Computed values

When zinc metagermanate (ZnGeO₃) (C2/c) is calculated with DFT-PBEsol, the highest zone-centre vibration of the computed cell is 798.5 cm⁻¹.
We ran DFT (LDA) on Al1 Ga2 Mo1 (I4/mmm) and found that its density of states within about 0.2 eV of the Fermi level is 0.862 states/eV per atom and its mean Fermi velocity is 3.043 10⁵ m/s.
When Mo2 Nb1 Ru1 (Ama2) is calculated with vdW-DF3-opt2, the density of states within about 0.2 eV of the Fermi level is 0.961 states/eV per atom.
We ran rVV10 on Br1 H1 Lu1 (R3̄m) and found that its elastic constant C33 is 48.53 GPa, its elastic constant C44 is 10.08 GPa and its Poisson's ratio (Hill average) is 0.294.
We ran DFT-PBEsol on Lu3 O4 Sc1 Se3 (Amm2) and found that its volume is 16.2 Å³/atom.
When Al1 Au1 Hf1 (P6̄m2) is calculated with r2SCAN+rVV10, the resistivity times mean free path, ρλ (in the basal plane) is 16.19 10⁻¹⁶ Ω m² and the resistivity times mean free path, ρλ (along c) is 10.46 10⁻¹⁶ Ω m².
We ran hybrid DFT (HSE06) on Ba2 O6 Rh1 V1 (Fm3̄m) (remark: without LO-TO splitting) and found that its highest zone-center phonon frequency is 757 cm-1.
We ran DFT-PBEsol on Bi3 Cu1 Ge2 (Imm2) (remark: without LO-TO splitting) and found that its highest zone-center phonon frequency is 202 cm-1.
When Al3 As2 N1 (I4̄m2) (at 4 GPa) is calculated with DFT-PBEsol (remark: without LO-TO splitting), the highest zone-center phonon frequency is 511 cm-1.
When La1 Rb1 S1 Te1 (R3m) is calculated with DFT (r2SCAN) (remark: without LO-TO splitting), the highest zone-center phonon frequency is 203 cm-1.
We ran DFT (r2SCAN) on Be3CdTe4 (P-43m) and found that its volume is 25.6 Å³/atom.
We ran MACE-MPA-0 (machine-learned potential) on H6 K1 Na1 Rb1 Rh1 (P3m1) and found that its volume is 17.0 Å³/atom.